Computed values

The reaction Sn(CH3CN)* + CH3CN(g) → Sn(CH3CN)2* at a top Sn atom (originally bonded to 6 F) on SnF4 (001) surface (simulation cell with a 1.65 nm² cross-section parallel to the surface) was studied in RPBE//r2SCAN+rVV10 (remark: not checked against measurements; a state may be metastable), where its ΔE_uptake of the ligand equals 0.26 eV.
Within r²SCAN, interstitial H in the SiO2/Ge(001) interface region (interface 2, 1.0 Å deep in a-SiO2, charge +1 with 1 O neighbours, charge -1 with 1 Ge neighbours, Fermi energy at the germanium valence-band top, H2-molecule reservoir) (remark: one site in one model; not checked against measurements) is found to have a formation energy (q = +1) of 0.49 eV.
One impact of a neutral 25 eV Ar atom on α-cristobalite SiO2 (101) with 4.9 Q3 silanols/nm², after 2.5 HCl/nm² was added (incident along the normal, aimed at a point 0.1 Å from the highest Si atom, on a line that passes 1.16 Å from H 0.5 Å above the top and 0.81 Å from O 0.1 Å below the top, slab at 0 K) was studied in r2SCAN molecular dynamics (remark: not checked against measurements; the total energy wasn't well conserved; one trajectory, not a mean), where its outgoing kinetic energy of the scattered argon projectile equals 1.80 eV and its ratio of outgoing to incoming kinetic energy for scattered argon equals 7.2 %.
Within BEEF-vdW on rev-vdW-DF2 geometries, an ordered monolayer of the alkyne C6H10 (R-C≡CH → RCC* + ½ H2, R = butyl) on bare Au(111) surface (5.49 molecules per square nanometre, with 2 in the computational cell) (remark: not checked against measurements; without the herringbone reconstruction) is found to have a ΔE_rxn per molecule (vs uncoated surface + gas, negative if favourable) of 0.48 eV and a work function of the bare surface of 5.37 eV.
Within RPBE on rescaled r2SCAN geometries, an isolated [0001] wire in vacuum, 0.46 nm in diameter, of rhenium (space group P63/mmc) (5-atom repeat unit) (remark: the relaxation wasn't fully converged) is found to have a maximum magnetic moment per atomic site of 0.46 μB, a lowest signed atom-resolved magnetic moment (positive along the largest moment) of -0.11 μB and a Σμ_i over all atoms in the 5-atom cell of 0.76 μB.
Within HSE, interstitial C in diamond cubic Si (space group Fd-3m) (net spin 1 μB at charge +1 and 0 μB at charge 0) is found to have a charge-state transition level (0/+1) referenced to the VBM of 0.32 eV and a charge-state transition level (0/+1) under the CBM of 0.82 eV. Measurements on Si (Fd-3m) find a defect level above the valence band of 0.27 eV (for C, interstitial C, donor (+/0)) and a defect level below the conduction band of 0.9 eV (for C, donor (+/0), interstitial).
Within r²SCAN, a fluorine interstitial (F_i) in zinc-blende aluminium phosphide (charge state -1) (remark: rough, as an atom is too loosely held to be harmonic) is found to have a spring constant along the F–Al axis for each of the 2 nearest Al atoms of 0.3 eV/Å², a radial force constant per pair for the 3rd to 4th shortest F–Al distances of -1.6 eV/Å², a F–P stretching force constant for the nearest P atom of 3.5 eV/Å², a F–P stretching force constant for the 2nd to 5th nearest P atoms of 2.6 eV/Å² and a k_stretch(F–P) for the 6th nearest P of 1.7 eV/Å².
the reaction CH3CHCC* → CH3CCC* + H* on Co/Si-terminated CoSi2(110) was studied in RPBE//rev-vdW-DF2, where its activation energy from the adsorbed reactant equals 0.77 eV.